- WMo2 in No. 164, uniaxial strain ε = -2.4% along [0001]: GGA-PBEsol volume 15.3 Å³/atom
- LiAgTa2O6 in No. 146, (0001) biaxial strain, ε = -2%: GGA-PBE volume 11.6 Å³/atom
- CrCoCl3Br3 in No. 146: rev-vdW-DF2 volume 23.0 Å³/atom
- HfTi3O8 in C222, +0.75% uniaxial strain along [100]: GGA-PBEsol volume 12.0 Å³/atom
- Pt3Sb in No. 139: GGA-PBEsol volume 16.7 Å³/atom
- Ba2SrTi3O9 in Cmmm, -2% biaxial strain in the (001) plane: SevenNet-l3i5 (machine-learned potential) volume 12.5 Å³/atom
- VAl2Ge in P4/mmm: GGA-PBEsol volume 14.7 Å³/atom
- ordered Ga0.5Al0.5P in No. 156, at 1 GPa: GFN1-xTB (tight binding) volume 21.6 Å³/atom